Q: What does r²SCAN give for HfTiVTa2C5 in Pm (+2.4% biaxial strain in the (001) plane)?
A: The lattice constant a is 5.556 Å, the unit-cell edge length b is 3.206 Å, the c lattice constant is 12.66 Å, the calculated density is 10.42 g/cm³, the average nearest-neighbor distance is 2.184 Å and the minimum distance from V to its nearest neighbors is 2.030 Å.

Task: estimate the r²SCAN result for MnAu5 in Cmmm.
Answer: lattice constant a 4.093 Å, unit-cell edge length b 12.41 Å, c lattice constant 4.065 Å, calculated density 16.72 g/cm³ and average nearest-neighbor distance 2.865 Å

Q: What does r²SCAN give for Nb2Co2In in P4/mbm?
A: The lattice constant a is 7.026 Å, the c lattice constant is 3.071 Å, the calculated density is 9.169 g/cm³ and the average nearest-neighbor distance is 2.579 Å.

Q: What does HSE give for CsVCl6 in #166?
A: The lattice constant a is 6.902 Å, the c lattice constant is 18.71 Å, the calculated density is 2.559 g/cm³, the average nearest-neighbor distance is 2.454 Å and the shortest V–X distance (X any atom) is 2.247 Å.

Task: estimate the HSE result for CaPb4S5 in I4/m.
Answer: lattice constant a 9.361 Å, c lattice constant 5.936 Å, calculated density 6.570 g/cm³ and average nearest-neighbor distance 2.884 Å

Task: estimate the HSE result for SnGe2C3Si2 in #1 ((001) plane strained biaxially by +1.2%).
Answer: lattice constant a 4.924 Å, unit-cell edge length b 4.935 Å, c lattice constant 5.806 Å, calculated density 5.133 g/cm³, average nearest-neighbor distance 2.013 Å and minimum distance from Si to its nearest neighbors 1.910 Å

Task: estimate the r²SCAN result for TiRuAl in #38.
Answer: lattice constant a 7.998 Å, unit-cell edge length b 5.223 Å, c lattice constant 8.818 Å, calculated density 6.345 g/cm³, average nearest-neighbor distance 2.583 Å and minimum distance from Ti to its nearest neighbors 2.687 Å

Q: What does r²SCAN give for Zr5In2Sn in #139?
A: The lattice constant a is 4.456 Å, the c lattice constant is 17.86 Å, the calculated density is 7.532 g/cm³ and the average nearest-neighbor distance is 3.149 Å.

Task: estimate the r²SCAN result for Ba2La2O5 in P21/c (-0.75% biaxial strain in the (001) plane).
Answer: lattice constant a 7.235 Å, unit-cell edge length b 7.102 Å, c lattice constant 7.098 Å, calculated density 6.494 g/cm³, average nearest-neighbor distance 2.416 Å and minimum distance from La to its nearest neighbors 2.260 Å

Task: estimate the r²SCAN result for Sr3Mg2Ag2Bi4 in #164 ((0001) plane strained biaxially by +2.4%).
Answer: lattice constant a 4.987 Å, c lattice constant 16.43 Å, calculated density 6.396 g/cm³, average nearest-neighbor distance 3.079 Å, minimum distance from Bi to its nearest neighbors 2.880 Å and maximum first-shell Bi–neighbour separation r_max 3.022 Å

Q: What does r²SCAN give for Ca2OSe in P4/nmm?
A: The lattice constant a is 4.370 Å, the c lattice constant is 8.703 Å, the calculated density is 3.499 g/cm³ and the average nearest-neighbor distance is 2.438 Å.

Task: estimate the GGA-PBEsol result for AuSn2Sb3 in #8.
Answer: lattice constant a 7.922 Å, unit-cell edge length b 13.70 Å, c lattice constant 7.838 Å, calculated density 6.640 g/cm³, average nearest-neighbor distance 2.735 Å and lattice parameter β (conventional cell) 109.9 degrees

Q: What does r²SCAN give for NiBi2O6 in P42/mnm (spins alternating (001) planes)?
A: The lattice constant a is 4.821 Å, the c lattice constant is 9.757 Å, the calculated density is 8.387 g/cm³ and the average nearest-neighbor distance is 2.051 Å.

Q: What does r²SCAN give for Hf3NbCN2 in #44?
A: The lattice constant a is 4.436 Å, the unit-cell edge length b is 4.552 Å, the c lattice constant is 9.103 Å, the calculated density is 12.07 g/cm³ and the average nearest-neighbor distance is 2.201 Å.

Q: What does GGA-PBEsol give for Fe13Ge3 in Pm-3m (+3% uniaxial strain along [111])?
A: The lattice constant a is 5.662 Å, the calculated density is 8.644 g/cm³, the average nearest-neighbor distance is 2.422 Å, the minimum distance from Fe to its nearest neighbors is 2.408 Å, the maximum first-shell Fe–neighbour separation r_max is 2.529 Å and the average Poisson strain is -0.594 %.
Experimentally, unstrained Fe13Ge3 (Pm-3m) has a = 5.763 Å.

Task: estimate the r²SCAN result for MgGa2Te4 in #97 (pressurized to 4 GPa).
Answer: lattice constant a 7.637 Å, c lattice constant 6.511 Å, calculated density 5.896 g/cm³ and average nearest-neighbor distance 2.696 Å

Q: What does r²SCAN give for In4NAs3 in #25 ((001) plane strained biaxially by -0.75%)?
A: The lattice constant a is 4.084 Å, the unit-cell edge length b is 8.265 Å, the c lattice constant is 5.809 Å, the calculated density is 5.912 g/cm³, the average nearest-neighbor distance is 2.408 Å and the minimum distance from In to its nearest neighbors is 2.199 Å.

Q: What does GGA-PBEsol give for VMn2Si in #123?
A: The lattice constant a is 3.917 Å, the c lattice constant is 2.870 Å, the calculated density is 7.124 g/cm³ and the average nearest-neighbor distance is 2.428 Å.

Task: estimate the r²SCAN result for CdSnBi2 in #225 (pressurized to 1.5 GPa).
Answer: lattice constant a 7.644 Å, calculated density 9.651 g/cm³, average nearest-neighbor distance 3.310 Å, minimum distance from Bi to its nearest neighbors 3.310 Å, maximum first-shell Bi–neighbour separation r_max 3.310 Å and volume change -2.708 %

Task: estimate the HSE result for Na2BrI in #166.
Answer: lattice constant a 4.406 Å, c lattice constant 21.59 Å, calculated density 3.469 g/cm³ and average nearest-neighbor distance 3.080 Å

Q: What does r²SCAN give for Co21Ga2B6 in #225?
A: The lattice constant a is 10.39 Å, the calculated density is 8.526 g/cm³, the average nearest-neighbor distance is 2.104 Å, the minimum distance from B to its nearest neighbors is 2.046 Å and the maximum first-shell B–neighbour separation r_max is 2.093 Å.

Task: estimate the r²SCAN result for WNb2Ge2Si4 in #12 (ε_[001] = +2%, uniaxial).
Answer: lattice constant a 12.89 Å, unit-cell edge length b 3.276 Å, c lattice constant 8.311 Å, calculated density 7.754 g/cm³, average nearest-neighbor distance 2.659 Å and minimum distance from W to its nearest neighbors 2.660 Å

Task: estimate the HSE result for BaAl2O4 in #182 (ε_[0001] = +1.2%, uniaxial).
Answer: lattice constant a 5.196 Å, c lattice constant 8.994 Å, calculated density 4.032 g/cm³, average nearest-neighbor distance 1.917 Å, minimum distance from Ba to its nearest neighbors 2.906 Å and maximum first-shell Ba–neighbour separation r_max 3.000 Å
Experiment gives unstrained BaAl2O4 (H2_8, P6322) a = 5.22, c = 8.78 Å. Experiment gives unstrained BaAl2O4 (P63) a density of 3.99 g/cm³.

Task: estimate the HSE result for CaPdO3 in #194 (pressurized to 8 GPa).
Answer: lattice constant a 5.134 Å, c lattice constant 5.181 Å, calculated density 5.462 g/cm³, average nearest-neighbor distance 2.084 Å, minimum distance from O to its nearest neighbors 1.963 Å and maximum first-shell O–neighbour separation r_max 1.963 Å